{"formula": "ordered InSbSe1.5Te1.5", "sg": "Cm", "xc": "PBE+D3(BJ)", "remark": "doubtful", "near-Fermi-level density of states (DOS, window half-width ≈ 0.2 eV) [states/eV per atom]": 0.091}
{"formula": "goethite (HFeO2)", "sg": "Pnma", "case": "neutral hydrogen vacancy, 32-atom cell", "xc": "PBEsol", "total magnetic moment per cell [μB]": 1, "highest spin moment of any atom [μB]": 3.540}